First-principles data

| compound | space group | case | theory | remark | result |
|---|---|---|---|---|---|
| monoclinic HfO2 | P21/c | interstitial H next to interstitial O, charge 0, spin 1/2, about C1 symmetry, nucleus: O with 1 H at 0.97 Å and 3 Hf at 2.26 to 2.38 Å, part of the defect, 2.02 Å from the atom with the most spin | DD-PBE0 on HSE06 geometries | this charge is never the stable one | isotropic hyperfine parameter a for ¹⁷O -75.0 MHz; anisotropic ¹⁷O hyperfine coupling constant b (A∥ = a + 2b) -44.4 MHz; C_Q(¹⁷O) 4.53 MHz; net unpaired spin inside the atomic Voronoi polyhedron 0.246 electrons |
| zircon-type hafnium orthosilicate | - | vacancy on the O sublattice, charge -1, spin 1/2, about Cs symmetry, nucleus: O with 1 Si at 1.69 Å and 2 Hf at 2.09 to 2.23 Å, 3.94 Å from the atom with the most spin, mean of 2 alike | DD-PBE0 on HSE06 geometries | this charge is never the stable one | isotropic hyperfine parameter a for ¹⁷O -11.3 MHz; anisotropic ¹⁷O hyperfine coupling constant b (A∥ = a + 2b) -1.56 MHz; net unpaired spin inside the atomic Voronoi polyhedron 0.011 electrons |
| α-quartz SiO2 | P3221 | Zr on Si's site next to interstitial H, charge 0, spin 1/2, about C1 symmetry, nucleus: O with 2 Si at 1.61 Å, 3.72 Å from the atom with the most spin | HSE06 | this charge is never the stable one | isotropic hyperfine parameter a for ¹⁷O -24.1 MHz; anisotropic ¹⁷O hyperfine coupling constant b (A∥ = a + 2b) -3.75 MHz; C_Q(¹⁷O) -5.66 MHz; nuclear quadrupole coupling asymmetry η 0.23; net unpaired spin inside the atomic Voronoi polyhedron 0.041 electrons; spin-up minus spin-down s occupation in the atom's PAW sphere 0.003 electrons |
| indium gallium zinc oxide (InGaZnO₄) | P2/m | H interstitial next to a vacancy on the Zn sublattice, Ga and Zn ordered in rows, charge 0, spin 1/2, about C1 symmetry, nucleus: O with 1 Ga at 1.89 Å and 1 Zn at 2.00 Å, with the most spin | PBEsol on HSE06 geometries | this charge is never the stable one | isotropic hyperfine parameter a for ¹⁷O -21.7 MHz; anisotropic ¹⁷O hyperfine coupling constant b (A∥ = a + 2b) -84.7 MHz; C_Q(¹⁷O) -8.06 MHz; net unpaired spin inside the atomic Voronoi polyhedron 0.579 electrons |
| baddeleyite (zirconium oxide) | - | native O interstitial, charge -1, spin 1/2, about C1 symmetry, nucleus: O with 1 O at 2.04 Å and 3 Zr at 2.10 to 2.21 Å, 2.04 Å from the atom with the most spin | r2SCAN on HSE06 geometries | this charge is never the stable one; in a test radical the isotropic part was over 25% off the all-electron value | isotropic hyperfine parameter a for ¹⁷O -70.6 MHz; anisotropic ¹⁷O hyperfine coupling constant b (A∥ = a + 2b) -64.0 MHz |
| alpha-aluminium oxide | R-3c | H interstitial next to F substituting for O, charge -1, spin 1/2, about C1 symmetry, nucleus: O with 4 Al at 1.84 to 2.13 Å, 2.13 Å from the atom with the most spin | r2SCAN on HSE06 geometries | this charge is never the stable one; in a test radical the isotropic part was over 25% off the all-electron value | isotropic hyperfine parameter a for ¹⁷O -84.8 MHz; anisotropic ¹⁷O hyperfine coupling constant b (A∥ = a + 2b) -6.14 MHz |
| sinoite (disilicon dinitride oxide) | - | O antisite on the N site, charge -2, spin 1/2, about C1 symmetry, nucleus: O with 3 Si at 1.75 to 1.88 Å, part of the defect, 1.78 Å from the atom with the most spin | HSE06 | this charge is never the stable one | isotropic hyperfine parameter a for ¹⁷O -4.58 MHz; anisotropic ¹⁷O hyperfine coupling constant b (A∥ = a + 2b) -9.71 MHz; C_Q(¹⁷O) -2.14 MHz; nuclear quadrupole coupling asymmetry η 0.77; net unpaired spin inside the atomic Voronoi polyhedron 0.059 electrons; spin-up minus spin-down s occupation in the atom's PAW sphere 0.001 electrons |
| wurtzite zinc(II) oxide | P6₃mc | vacancy on the Zn sublattice next to Li substituting for Zn, charge -2, spin 1/2, about C1 symmetry, nucleus: O with 3 Zn at 1.93 to 1.94 Å and 1 Li at 1.96 Å, 2.95 Å from the atom with the most spin | HSE06 | - | isotropic hyperfine parameter a for ¹⁷O -6.43 MHz; anisotropic ¹⁷O hyperfine coupling constant b (A∥ = a + 2b) -4.65 MHz; C_Q(¹⁷O) 2.73 MHz; nuclear quadrupole coupling asymmetry η 0.14; net unpaired spin inside the atomic Voronoi polyhedron 0.025 electrons; spin-up minus spin-down s occupation in the atom's PAW sphere 0.001 electrons |